- MoCrAs3P in Cm: r²SCAN enthalpy of formation -0.2 eV per atom
- AgIn8 in I4/mmm: GGA-PBEsol enthalpy of formation 0.0 eV per atom
- NbPd8 in I4/mmm: SevenNet-l3i5 (machine-learned potential) enthalpy of formation -0.3 eV per atom
- UNI in P4/nmm: r2SCAN+D3(BJ) enthalpy of formation -1.7 eV per atom
- Sc4SnC2Se in P-6m2: HSE06 (remark: doubtful: it includes the strain energy of another functional's geometry) enthalpy of formation -1.1 eV per atom
- Sn2PtS6 in C2/m: rev-vdW-DF2 enthalpy of formation -0.5 eV per atom
- IrSnS4 in C2/m: r2SCAN+D3(BJ) enthalpy of formation -0.5 eV per atom
- BaRh2In in R-3m: optB88-vdW (remark: doubtful: it includes the strain energy of another functional's geometry) enthalpy of formation -0.2 eV per atom
- Sr2PbB3P3O15 in C2: GGA-PBEsol enthalpy of formation -2.6 eV per atom
- FeCoNi4 in P3m1: r²SCAN enthalpy of formation 0.0 eV per atom
- Sc3P in Pnma: LDA (remark: doubtful: it includes the strain energy of another functional's geometry) enthalpy of formation -0.9 eV per atom
- HfTaPt2Si2 in Pmn21: AM05 (remark: doubtful: it includes the strain energy of another functional's geometry) enthalpy of formation -1.0 eV per atom